r²SCAN predicts that monoclinic Ca$_2$MgN$_2$ (P2$_1$/c) has a number of 2p electrons per nitrogen atom in filled states of 4.9 and a centroid of the occupied N 2p PDOS (E$_{VBM}$ = 0) of -1.03 eV.
r²SCAN predicts that tetragonal Ta$_2$NbGa (P4/mmm) has a number of 4p electrons per gallium atom in filled states of 2.5 and a centre of gravity of the occupied Ga 4p states with respect to the Fermi energy of -3.11 eV.
r²SCAN gives La2Pt3GeSi4 (P-4m2) a number of 5d electrons per lanthanum atom in filled states of 2.3, a centre of gravity of the occupied La 5d states with respect to the Fermi energy of -3.04 eV, a number of 4f electrons per lanthanum atom in filled states of 0.2, a centre of gravity of the occupied La 4f states with respect to the Fermi energy of -2.21 eV, a number of 5d electrons per platinum atom in filled states of 8.9 and a centre of gravity of the occupied Pt 5d states with respect to the Fermi energy of -4.34 eV.
r²SCAN gives Rb4AuSb (C2/c) a number of 4p electrons per rubidium atom in filled states of 6.0, a centroid of the occupied Rb 4p PDOS (E$_{VBM}$ = 0) of -12.37 eV, a number of 5d electrons per gold atom in filled states of 9.9, a centroid of the occupied Au 5d PDOS (E$_{VBM}$ = 0) of -3.48 eV, a number of 5s electrons per antimony atom in filled states of 1.8 and a centroid of the occupied Sb 5s PDOS (E$_{VBM}$ = 0) of -7.28 eV.
r2SCAN+rVV10 predicts that C7H11NOS (P-1) has a number of 2p electrons per nitrogen atom in filled states of 3.7, a centroid of the occupied N 2p PDOS (E$_{VBM}$ = 0) of -5.45 eV, a number of 3p electrons per sulfur atom in filled states of 4.1 and a centroid of the occupied S 3p PDOS (E$_{VBM}$ = 0) of -2.14 eV.
r²SCAN gives hexagonal VNiGa (P-62m) a number of 3d electrons per vanadium atom in filled states of 3.9, a centre of gravity of the occupied V 3d states with respect to the Fermi energy of -1.95 eV, a number of 3d electrons per nickel atom in filled states of 8.8, a centre of gravity of the occupied Ni 3d states with respect to the Fermi energy of -2.42 eV, a number of 4s electrons per gallium atom in filled states of 1.2 and a centre of gravity of the occupied Ga 4s states with respect to the Fermi energy of -7.57 eV.
r²SCAN predicts that tetragonal BaCaLaBiO$_6$ (P4$_2$/nnm) has a number of 6s electrons per bismuth atom in filled states of 0.9, a centroid of the occupied Bi 6s PDOS (E$_{VBM}$ = 0) of -8.02 eV, a number of 6p electrons per bismuth atom in filled states of 1.1, a centroid of the occupied Bi 6p PDOS (E$_{VBM}$ = 0) of -3.42 eV, a number of 2p electrons per oxygen atom in filled states of 5.1 and a centroid of the occupied O 2p PDOS (E$_{VBM}$ = 0) of -1.33 eV.
r²SCAN predicts that monoclinic Sc$_2$V$_3$Ge$_4$ (P2$_1$/c) has a number of 4p electrons per germanium atom in filled states of 3.1 and a centre of gravity of the occupied Ge 4p states with respect to the Fermi energy of -3.26 eV.
r2SCAN+rVV10 predicts that monoclinic Rb$_4$Ba$_2$SnP$_4$ (Cc) has a number of 5p electrons per tin atom in filled states of 2.4, a number of 3p electrons per phosphorus atom in filled states of 4.6 and a centroid of the occupied P 3p PDOS (E$_{VBM}$ = 0) of -0.99 eV.
r²SCAN gives monoclinic KTlBa$_2$F$_8$ (P2/m) a number of 3p electrons per potassium atom in filled states of 6.0, a centroid of the occupied K 3p PDOS (E$_{VBM}$ = 0) of -9.55 eV, a number of 6s electrons per thallium atom in filled states of 0.7, a centroid of the occupied Tl 6s PDOS (E$_{VBM}$ = 0) of -4.79 eV, a number of 6p electrons per thallium atom in filled states of 0.5 and a centroid of the occupied Tl 6p PDOS (E$_{VBM}$ = 0) of -2.85 eV.
r²SCAN predicts that tetragonal ZrPd$_2$Bi (P4/mmm) has a number of 4d electrons per zirconium atom in filled states of 2.8, a centre of gravity of the occupied Zr 4d states with respect to the Fermi energy of -2.99 eV, a number of 4d electrons per palladium atom in filled states of 9.3, a centre of gravity of the occupied Pd 4d states with respect to the Fermi energy of -3.59 eV, a number of 6s electrons per bismuth atom in filled states of 1.8 and a centre of gravity of the occupied Bi 6s states with respect to the Fermi energy of -11.14 eV.
r2SCAN+rVV10 gives tetragonal K$_4$Os$_2$OCl$_{10}$ (I4/mmm) a number of 3p electrons per chlorine atom in filled states of 5.5 and a centroid of the occupied Cl 3p PDOS (E$_{VBM}$ = 0) of -3.05 eV.
r2SCAN+rVV10 gives trigonal ordered Mg$_{0.5}$Cd$_{0.5}$Te (P3m1) a number of 4d electrons per cadmium atom in filled states of 10, a centroid of the occupied Cd 4d PDOS (E$_{VBM}$ = 0) of -8.08 eV, a number of 5s electrons per tellurium atom in filled states of 1.9, a centroid of the occupied Te 5s PDOS (E$_{VBM}$ = 0) of -10.51 eV, a number of 5p electrons per tellurium atom in filled states of 5.2 and a centroid of the occupied Te 5p PDOS (E$_{VBM}$ = 0) of -1.78 eV.
r2SCAN+U gives monoclinic BaFe(PO$_4$)F$_2$ (P2$_1$/c) a number of 5p electrons per barium atom in filled states of 6.0, a centroid of the occupied Ba 5p PDOS (E$_{VBM}$ = 0) of -10.16 eV, a number of 3d electrons per iron atom in filled states of 5.6, a centroid of the occupied Fe 3d PDOS (E$_{VBM}$ = 0) of -6.07 eV, a number of 3p electrons per phosphorus atom in filled states of 1.0 and a centroid of the occupied P 3p PDOS (E$_{VBM}$ = 0) of -4.81 eV.
r2SCAN+rVV10 predicts that TlPb2Br5 (I4/mcm) has a number of 4p electrons per bromine atom in filled states of 5.4 and a centroid of the occupied Br 4p PDOS (E$_{VBM}$ = 0) of -1.48 eV.
r2SCAN+rVV10 predicts that C10H4F2O2S (Pnma) has a number of 3p electrons per sulfur atom in filled states of 3.6, a centroid of the occupied S 3p PDOS (E$_{VBM}$ = 0) of -3.72 eV, a number of 2p electrons per fluorine atom in filled states of 5.2 and a centroid of the occupied F 2p PDOS (E$_{VBM}$ = 0) of -6.60 eV.